| crystal | case | functional | remark | energy of the conduction valley at 0.25 of the way from K to H relative to the band edge (undoped host) [eV] | change on doping in the energy of the conduction valley at 0.25 of the way from K to H relative to the band edge [eV] | depth of the valence valley at K below the valence band edge (undoped host) [eV] | change on doping in the depth of the valence valley at K below the valence band edge [eV] |
|---|---|---|---|---|---|---|---|
| 2H-phase WSe2 (P63/mmc) with 2.08% Cl-for-Se substitution (dopant concentration 6.7×10²⁰ cm⁻³) | bulk layered crystal, periodic array of neutral dopants, at the undoped r2SCAN+rVV10 lattice, no spin-orbit coupling | TASK on r²SCAN+rVV10 geometries | not checked against measurements | 0.096 | 0.079 | 0.222 | -0.003 |
| 2H-phase MoSe2 (P63/mmc) with 4.17% Ru-for-Mo substitution (dopant concentration 6.7×10²⁰ cm⁻³) | bulk layered crystal, periodic array of neutral dopants, at the undoped r2SCAN+rVV10 lattice, site symmetry mm2, no spin-orbit coupling | LAK on r²SCAN+rVV10 geometries | not checked against measurements; another form is close in energy, and other methods may prefer it | 0.172 | -0.016 | 0.313 | -0.028 |